{"compound": "AgRhAl4Cu4", "space_group": "P4/m", "method": "SCAN+rVV10", "electronic density of states near the Fermi level (within about 0.4 eV) [states/eV per atom]": 0.221}
{"compound": "Zr2Ti2CrN5", "space_group": "I4/mmm", "system": "(110) surface, 4.4 Å film", "method": "BLYP", "remark": "doubtful: it includes the strain energy of another functional's geometry", "E_surf [J/m^2]": 0.94}
{"compound": "Al6CuIrTi", "space_group": "P4mm", "system": "neutral titanium on the iridium site, 36-atom cell, from the pure elements", "method": "DFT (PBEsol)", "defect formation enthalpy ΔHf [eV]": 2.86}
{"compound": "Nb5Fe", "space_group": "C2/m", "method": "hybrid DFT (HSE06)", "electronic density of states near the Fermi level (within about 0.4 eV) [states/eV per atom]": 0.790, "spin polarisation of the electronic states near the Fermi level [%]": -9.93, "max. atomic spin moment ms [μ_B]": 2.950}